Calculated properties

Q: What does MACE-MPA-0 (machine-learned potential) give for Sr2PbZrO6 (Fm-3m)?
A: The formation enthalpy is -2.6 eV/atom.

Q: What does PET-OMat-S (machine-learned potential) give for Ti₂V₂Si₃Ni (Pm, no. 6)?
A: The incompressibility is 160 GPa.

Task: estimate the SevenNet-0 (machine-learned potential) result for ordered In₀.₇₅Al₀.₂₅Sb (Pmm2, no. 25) (-1.5% biaxial strain in the (100) plane).
Answer: energy relative to the unstrained structure 2.800 meV atom⁻¹ and avg. in-plane stress (+ = tension) -0.852 GPa

Q: What does MACE-MPA-0 (machine-learned potential) give for Be₃MgS₂Te₂ (R3m, no. 160)?
A: The volume is 21 Å^3/atom.